Compound; Space group; System; Theory; Average nearest-neighbor distance [angstrom]; Shortest Y–neighbor distance in the first coordination shell [angstrom]; Maximum first-shell bond length around yttrium [angstrom]
YTeBr; Pmmn; under biaxial strain of +2% in the (001) plane, other dimensions fixed; HSE06+D3; 2.909; 2.823; 3.105